ordered Mg0.5Cd0.25Zn0.25Te (space group Cm, No. 8) / MACE-MPA-0+D3(BJ) (machine-learned potential) / polycrystalline transverse sound velocity: 1.663 km s⁻¹ / θD from the mean sound velocity: 174.5 K
Li2GeSe2Te (space group Imm2, No. 44), +3% (001) biaxial strain, out-of-plane dimension fixed / r2SCAN / strain-induced change in total energy: 9.455 meV per atom / direction-averaged in-plane stress σip (positive for tension): 1.833 GPa
TiNb2Mo3 (space group Cmm2, No. 35), +3.6% (100) biaxial strain, out-of-plane dimension fixed / MACE-MPA-0 (machine-learned potential) / strain-induced change in total energy: 57.73 meV per atom / direction-averaged in-plane stress σip (positive for tension): 14.16 GPa
InAl2NAs2 (space group Immm) / PBEsol / mass density: 5.839 g/cm³ / avg. NN distance rNN: 2.363 Å / cell parameter a: 3.026 Å / lattice constant b: 5.104 Å / c: 12.25 Å / average N-site bond length (6 nearest neighbors): 2.227 Å
Ag2CoBr4 (space group I-42m, No. 121) / PBEsol+DMFT / highest long-lived on-site d-electron moment in the paramagnetic (PM) phase: 2.898 μ_B / largest instantaneous d-shell magnetic moment: 2.917 μ_B
ZnSnF6 (space group Fm-3m) / PBEsol+D3(BJ)-ATM / lowest zone-center optical phonon frequency (negative if imaginary): -64.32 cm^-1 / one-third of the trace of the high-frequency dielectric tensor: 2.229 / n∞ (orientational average): 1.493 / linear birefringence (e-ray index minus o-ray index): 0.000
Ge3C5 (space group P1, No. 1) / MACE-MPA-0 (machine-learned potential) / lowest zone-center optical phonon frequency (negative if imaginary): 111.5 cm^-1
Lu2Al2GaN5 (space group R-3m, No. 166), -3.6% [1-100] uniaxial strain / PBE0 / calculated band-gap energy: 2.74 eV
Sc2Ni2Si (space group Immm, No. 71), -2.25% (001) biaxial strain, out-of-plane dimension fixed / HSE06 (remark: without LO-TO splitting) / highest phonon wavenumber at q = 0 (without LO–TO splitting): 415 cm^-1
GeGaAsS (space group P3m1) / PBEsol on HSE06 bands+SOC / direction-averaged μe at 300 K: 517.3 cm²/(V s) / electron mobility in the ab plane at 300 K: 509.3 cm²/(V s) / electron mobility along the c axis at 300 K: 533.3 cm²/(V s) / Tr(μh)/3 at T = 300 K: 173.9 cm²/(V s) / hole mobility in the ab plane at 300 K: 64.22 cm²/(V s) / μh (∥ c, 300 K): 393.4 cm²/(V s)
Ti6GaAs2 (space group P-62m, No. 189) / PET-OMat-S (machine-learned potential) / Hill-averaged shear modulus GH: 65.89 GPa / Young's modulus (Voigt–Reuss–Hill average): 169.3 GPa / elastic modulus C11: 228.6 GPa / elastic modulus C12: 97.93 GPa / elastic modulus C13: 91.00 GPa / elastic modulus C33: 174.0 GPa
WTa2V3C3 (space group P3m1, No. 156) / PET-OMat-S (machine-learned potential) / elastic modulus C44: 82.17 GPa / Poisson's ratio (Voigt–Reuss–Hill average): 0.302 / aggregate compressional wave velocity VP: 5.889 km s⁻¹ / polycrystalline transverse sound velocity: 3.136 km s⁻¹ / θD from the mean sound velocity: 452.8 K
Mo (space group P6/mmm, No. 191) / PBEsol / calculated band-gap energy: 0.00 eV [experimental value: Mo (phase not stated): band gap = 0 eV (a metal, no gap)]
MgZn2Te3 (space group P31m, No. 157) / PET-OMAD-S+D3(BJ) (machine-learned potential) / E_form: -0.44 eV atom⁻¹
WMoGa (space group I4mm, No. 107), same cell size and shape as TaMoGa / HSE06 / calculated band-gap energy: 0.00 eV
ordered W0.5Mo2.5Al (space group P-4m2, No. 115) / LDA+SOC / DOS within ~0.2 eV of EF: 0.453 states/eV per atom